Computed values

SiH(NMe2)3 adsorbed on hydroxylated wurtzite ZnO(0001), with 5.6 bridging OH per nm², molecular adsorbate, areal density 0.92 nm⁻² by r2SCAN+rVV10 (remark: the slab has an unscreened polarization field; a bond of the surface opens) => q_ads (Bader, net) 0.19 e, VL shift upon adsorption 0.73 eV
IrCp(CO)2 adsorbed on Ir(111) precovered with 5.6 CO per nm², A = 1.61 nm² by rev-vdW-DF2 (remark: an adsorbate's ring lies on the surface, and has nearly left its metal) => total net Bader charge summed over the adsorbate atoms -0.14 e, adsorption-induced work function change -0.26 eV, upper end of the adsorbate's harmonic vibrational spectrum 3080 1/cm
Co(acac)3 adsorbed on Co/Si-terminated CoSi(100) precovered with 1.3 acac per nm², 1.56 nm² cell, acac: acetylacetonate by rev-vdW-DF2 => total net Bader charge summed over the adsorbate atoms -0.03 e, adsorption-induced work function change -0.21 eV, upper end of the adsorbate's harmonic vibrational spectrum 3115 1/cm
cyclo[C(CHCH3)CHCHCHCH] adsorbed on Ru/Si-terminated CsCl-type RuSi(110) precovered with 12.3 Si per nm², 0.97 nm² cell by rev-vdW-DF2 => total net Bader charge summed over the adsorbate atoms -1.20 e, adsorption-induced work function change -0.35 eV, upper end of the adsorbate's harmonic vibrational spectrum 3122 1/cm
RhCl adsorbed on the Al(CH3)-precovered (5.9 nm⁻²), Al/Rh-terminated RhAl(110) surface, A = 1.01 nm² by rev-vdW-DF2 => total net Bader charge summed over the adsorbate atoms -2.02 e, adsorption-induced work function change 0.82 eV, upper end of the adsorbate's harmonic vibrational spectrum 326 1/cm
CHOH adsorbed on Al-terminated D023-ZrAl3(110) by rev-vdW-DF2 => total net Bader charge summed over the adsorbate atoms -1.29 e, work function change upon adsorption at one adsorbate per 1.47 nm² 0.34 eV, upper end of the adsorbate's harmonic vibrational spectrum 3552 1/cm
SiHCl3 adsorbed on F-precovered (15.7 nm⁻²) Si-terminated TaSi2(10-12), A = 1.53 nm² by rev-vdW-DF2 (remark: the surface itself rearranges; the layer rearranges into a lower form than its reference; the layer has a lower arrangement that the search missed; the search may have missed a lower arrangement of the layer; may include a further rebuilding of the surface) => total net Bader charge summed over the adsorbate atoms 0.04 e, adsorption-induced work function change -0.11 eV, upper end of the adsorbate's harmonic vibrational spectrum 2235 1/cm
NHMe2 adsorbed on the clean NiO (100) surface, molecular adsorbate, areal density 0.73 nm⁻² by r2SCAN+rVV10 (remark: no Hubbard U) => q_ads (Bader, net) 0.10 e, VL shift upon adsorption -0.59 eV, absolute Hirshfeld spin moment of the adsorbate 0.05 μB